{"compound": "electron-impact ion-pair formation from gas-phase RuF(CO) producing RuF⁻ and CO⁺", "method": "PBE0-D3(BJ)//ωB97X-D3(BJ)", "remark": "not checked against measurements", "thermochemical threshold energy at 0 K [eV]": 14.91}